Calculated properties

crystal  case  method  remark  result
gaseous CrO(NH2NH)(OH)Cl2  -  ωB97M-V//ωB97X-D3(BJ)  spin-contaminated; hybrids probably favor this open-shell state too much  spin multiplicity of the ground state 1
gaseous Ni(OH)(dmamp)  name: (1-dimethylamino-2-methyl-2-propoxo)(hydroxo)nickel  ωB97M-V//ωB97X-D3(BJ)  -  ground-state spin multiplicity (2S + 1) 3
gaseous Rh(NH2)4F2  -  ωB97M-V//ωB97X-D3(BJ)  spin-contaminated  spin multiplicity of the ground state 2
gaseous Mn(SiH3)(CO)4⁻  anion of: tetracarbonyl(silyl)manganese  ωB97M-V//ωB97X-D3(BJ)  -  ground-state spin multiplicity (2S + 1) 2